Calculated properties

compound & space group & case & functional & remark & result \\
\hline
C on Si's site near the interface of nitrided SiO2 on the polar faces of 4H-SiC & - & 5.8 Å into the 4H-SiC from interface 1, the Si face, (0001), of 4H-SiC against nitrided SiO2, at a site bonded to 4 C, Fermi level at the VBM of 4H-SiC, against graphite and Si & HISS & one site in one model; not checked against measurements & formation energy, charge state +2 4.04 eV; formation energy, charge state +1 3.69 eV; formation energy, charge state 0 3.91 eV; formation energy, charge state -1 7.69 eV; formation energy, charge state -2 11.52 eV \\
B2 ruthenium aluminide & No. 221 & point defect Fe$_{Ru}$ & DFT-r2SCAN & not checked against measurements & relaxation volume ΔV$_{rel}$ 0.4 Å³; on-site magnetic moment of the solute 2.8 Bohr magnetons; ΔM$_{tot}$ (defective minus pristine cell) 1.0 Bohr magnetons; slope of the defect formation energy versus biaxial strain in the (001) plane (tensile positive) -6 meV/%; strain derivative of the defect formation energy under uniaxial tension along [100] -2 meV/% \\
bare Cu(111) & - & Hf(NO3)4 adsorbed on a full inhibitor layer of aniline (bound by aniline → C6H6N* + ½ H2; 5.4 per nm²), 1.48 nm² cell & transition-state theory on optB88-vdW//r2SCAN+rVV10 & not checked against measurements; with estimated vibrations & log10 k$_{des}$ (k$_{des}$ in s⁻¹) for desorption of the intact molecule at 150 °C 11.0; log10 k$_{des}$ (k$_{des}$ in s⁻¹) for desorption of the intact molecule at 250 °C 12.3 \\
monoclinic (P21/c) Hf0.5Zr0.5O2 with Mg on 3.12% of the cation sites and compensating vacancies on 1.56% of the O sites & - & clamped to the polar phase's (111) plane at -1% biaxial strain, in its own lowest orientation, one quasi-random Zr16Hf15MgO63 cell & DFT-r2SCAN & not checked against measurements; the monoclinic phase is strongly distorted & energy above the polar Pca2_1 film 14.3 meV per formula unit \\
Ge(100)-(2×1), with one Cl on each dimer atom & - & etch step (*Ge)2(*GeCl)GeCl + H(g) → (*Ge)2GeHCl + *GeCl• (H• breaking the Ge-Ge dimer bond), 1.28 nm² cell & rev-vdW-DF2//r2SCAN+rVV10 & not checked against measurements; the radical is already chemically bound & adsorption energy of the unreacted molecule (negative = exothermic) -0.68 eV \\
reaction Ni(dmap)2(g) + 6 SiH2Cl2(g) → NiSi2(s) + 2 CH3N(CH3)CH2C(CH3)O(g) + 4 SiHCl3(g) + 5 H2(g) & - & dmap: 1-dimethylamino-2-propoxide & r2SCAN+rVV10//rev-vdW-DF2 & this method missed its lab check, putting depositions too far uphill & E$_{elec}$(products) − E$_{elec}$(reactants) -0.20 eV; reaction free energy at 200 °C with each gas at 1 bar -3.27 eV; reaction free energy at 300 °C with each gas at 1 bar -3.81 eV; reaction free energy at 400 °C with each gas at 1 bar -4.35 eV \\
AlN(0001) with a mixed 3:1 NH$_{2}$:NH$_{3}$ termination, one group on every top Al atom & - & MoO2Br2 adsorbed, A = 1.00 nm², P = 10 Pa & transition-state theory on ωB97M-V//r2SCAN+rVV10 & not checked against measurements; includes a surface proton's move; the polar slab has an unscreened field & log₁₀ of the equilibrium fractional surface coverage of the undissociated molecule at 250 °C, reactions excluded -9.6 \\
interstitial O$_{2}$ molecule in amorphous In-Ga-Zn oxide (In:Ga:Zn = 5:1:3) & - & charge -2, as a peroxide ion, with O bonded to Zn at 1.99 Å, In at 2.25 Å, and O bonded to Zn at 2.07 Å, In at 2.22 Å & DFT-r2SCAN & a learned potential made the glass; in a larger cell the conduction band may take its electrons & interatomic distance in the O–O bond 1.481 Å; ω$_{max}$ of the defect (harmonic, host fixed) 874 cm⁻¹; average Bader effective charge of the O in question -0.72 e \\
the reaction NBN* → BN* + N* on Rh(211) & - & - & r2SCAN+rVV10//rev-vdW-DF2 & not checked against measurements; the slab's lower magnetic state isn't used & ΔE of reaction with adsorbates at infinite separation -0.63 eV \\
clean C54-TiSi$_{2}$(001) & - & reaction MoCl5 → MoCl4* + Cl* at a full inhibitor layer of butylphosphonic acid (bound by BuPO3H2 → PC4H10O3* + H*; 3.8 per nm²), less one molecule per cell,, A = 1.57 nm², P = 10 Pa & transition-state theory on optB88-vdW//r2SCAN+rVV10 & not checked against measurements; an unconfirmed saddle; other bonds change too; the adsorbed precursor is ionized, so this holds only at about one per cell; the slab has a lower form; with estimated vibrations & base-10 logarithm of the per-site net rate in s⁻¹ at 250 °C, assuming no competing reactions 4.1; base-10 logarithm of the per-site net rate in s⁻¹ at 400 °C, assuming no competing reactions 4.1; base-10 logarithm of the per-site net rate in s⁻¹ at 550 °C, assuming no competing reactions 4.0 \\
TaF(g) + e⁻ → Ta(g) + F⁻(g) & - & - & ωB97M-V//ωB97X-D3(BJ) & not checked against measurements; includes a large, rough spin-orbit shift; an atom's spin-orbit lowering may be too small & thermochemical threshold at 0 K 2.58 eV \\
non-crystalline SiO$_{2}$ with 4.1 surface OH per nm² & - & reaction O-H* + O-AlMe(OiPr)* → (O)2Al(OiPr)* + CH4 (later ligand exchange; following O-H* + AlMe2(OiPr) → O-AlMe(OiPr)* + CH4; the grafted Al is bonded to one O and one OH of the surface), 1.45 nm² simulation cell & transition-state theory on HSE06-D3(BJ)//r2SCAN+rVV10 & r2SCAN+rVV10 missed its lab check on barriers; a higher saddle may lie on the way; one patch of a glass that a learned potential made & decadic logarithm of the kinetic constant for passing over the barrier, k in s⁻¹, at 100 °C 0.1; decadic logarithm of the kinetic constant for passing over the barrier, k in s⁻¹, at 200 °C 2.7; decadic logarithm of the kinetic constant for passing over the barrier, k in s⁻¹, at 300 °C 4.4; decadic logarithm of the kinetic constant for passing over the barrier, k in s⁻¹, at 400 °C 5.6 \\
gas-phase reaction AlH2(dmap) → AlH(CH3N(CH2)CH2CH(CH3)O) + H2 & - & dmap: 1-dimethylamino-2-propoxide & transition-state theory on ωB97M-V//PBE0-D3(BJ) with Lindemann falloff & this method missed its lab check on main-group rates & log10 of the first-order rate constant in s⁻¹ at 300 °C under 100 Pa of N$_{2}$ -8.1 \\
the aqueous oxidation of the Si-H bond of Si-H on the dimer of a nine-atom cage cut from Si(100) and capped with H (a cluster model of silicon) by H2O2 & - & 3 further explicit waters, etchant at 1 mol/L, multistep oxidation & ωB97M-V/C-PCM//B3LYP-D4 & this method missed its lab check; the change with temperature is unreliable & lg(k/s⁻¹) per bond from Eyring theory at 80 °C and c(etchant) = 1 mol/L -9.7 \\
gas-phase dissociation GeMe(NH2)⁺ → GeMe + NH2⁺ & - & - & ωB97M-V//ωB97X-D3(BJ) & not checked against measurements & dissociation energy D_0 6.71 eV \\
amorphous In-Ga-Zn oxide (In:Ga:Zn = 5:1:6) & - & O atom (bonded to 1 In, 1 Ga and 1 Zn; 3.28 Å from the defect) at an O vacancy holding one H (charge +1; as H on metal; the missing O was bonded to 2 In and 2 Zn; nearest metals Zn at 2.0 Å, In at 2.2 Å, Zn at 2.2 Å, In at 2.3 Å and Ga at 3.7 Å) & DFT-r2SCAN & not checked against measurements; a learned potential made the glass; without the cell's charged background, about 0.2 eV higher per unit of positive charge; with the core hole its sign may differ & initial-state O 1s core-level binding energy shift relative to the O average in the defect-free film -0.36 eV; initial-state O 1s core-level shift (CLS) from the same atom's binding energy in the pristine structure 0.20 eV \\
amorphous oxide with a metal composition of In:Ga:Zn = 2:1:2 & - & O atom (bonded to 3 In; 3.28 Å from the defect) at an O vacancy (charge +2; the missing O was bonded to 3 In and 1 Zn; nearest metals In at 2.1 Å, Zn at 2.1 Å, In at 2.3 Å, In at 2.7 Å and In at 3.3 Å) & DFT-r2SCAN & such values missed their lab check; a learned potential made the glass & C_Q (e²qQ/h) of ¹⁷O 6.07 MHz; asymmetry parameter η of the electric field gradient tensor 0.40 \\
gas-phase reaction AlF2I → AlF2 + I & - & - & ωB97M-V//PBE0-D3(BJ) & not checked against measurements & ΔH_298K of reaction 332.1 kJ mol⁻¹ \\
amorphous InGaZnO4 of low density (4.75 g/cm³) & - & O atom (bonded to 2 In and 2 Zn at 1.98 to 2.16 Å), defect-free, quenched sample 6 & LAK on r2SCAN geometries & such values missed their lab check; a learned potential made the glass & C_Q (e²qQ/h) of ¹⁷O 1.95 MHz \\
CaSi & Cmcm & off-center Cl on Ca's site & PBEsol + defect scattering theory & not checked against measurements & orientationally averaged specific residual resistivity (dilute limit) 55.5 μΩ cm per at.% \\
the first transition state in the aqueous cleavage of the Al-Sb bond of Al(OH)2(H2O)-SbH2 (a cluster model of AlSb) by HCl & - & 3 further explicit waters, etchant at 1 mol/L, its parts already together, a path on which the metal first binds the new group; at this point: Al-Cl forms & ωB97M-V/SMD//B3LYP-D4 & - & WBI(Al–Sb_leaving) 0.93; IAO atomic charge at the Al centre 1.17 e; leaving Sb atom charge (IAO) -0.01 e; WBI of the forming Al–Cl bond 0.23 \\
gas-phase reaction AgCl(NMe3) → AgCl + NMe3 & - & - & PBE0-D3(BJ) & - & Ag-N bond length to the leaving ligand in the reactant 2.185 Å; cumulative Wiberg-Mayer bond order of the leaving ligand to the remaining fragment 0.26; relaxed bond force constant k$_{relaxed}$ for the bond that dissociates 112 N/m; q$_{Bader}$(leaving ligand) in the reactant 0.16 e; unrelaxed electronic dissociation energy 138 kJ mol⁻¹ \\
diffusion of fluorine along the Σ5 (310)[001] symmetrical tilt grain boundary in body-centered cubic molybdenum & - & - & RPBE & the same calculation in r2SCAN missed its lab check & activation energy for migration of interstitial F along [001] 0.68 eV; activation energy for migration of interstitial F along [1$\bar{3}$0] 0.73 eV \\
amorphous Si3N4 with 4.3 NH2 and 4.3 NH per nm² & - & reaction [C2H2N3]* + Ru(tmm)(CO)3 → [C2H2N3]Ru(tmm)(CO)2* + CO (Ru(tmm)(CO)3 = tricarbonyl(trimethylenemethane)ruthenium) at a full inhibitor layer of 1,2,4-triazole (bound by triazole + NH2* → C2H2N3* + NH3; 3.4 per nm²), less one molecule per cell,, 1.16 nm² cell & optB88-vdW//r2SCAN+rVV10 & not checked against measurements; from a constrained structure, not a true saddle; its edge-sharing tetrahedra may be unusually reactive; one patch of a glass that a learned potential made; the slab has a lower form & TS energy relative to separated reactants 0.11 eV; activation energy E$_{a}$ referenced to the adsorbed state 1.07 eV \\